Calculated properties

rev-vdW-DF2//r²SCAN+rVV10 run on pristine β-Ga2O3(010), reaction Ga(acac)2* + Hacac(g) → Ga(acac)3* + H* (on O) at a top Ga atom (originally bonded to 3 O), 1.37 nm^2 surface supercell (remark: not checked against measurements; a state may be metastable; crowded by its periodic images; the surface is metastable, as it has a lower form) finished: reaction energy of the ligand's uptake = -1.72 eV
RPBE//r²SCAN+rVV10 run on fluorinated α-Al2O3 (0001) surface with an F coverage of 15.3 nm⁻², reaction Al(CH3CN)* + CH3CN(g) → Al(CH3CN)2* at a top Al atom (originally bonded to 3 O and 3 F), 1.37 nm^2 surface supercell (remark: not checked against measurements; a state may be metastable) finished: reaction energy of the ligand's uptake = -0.12 eV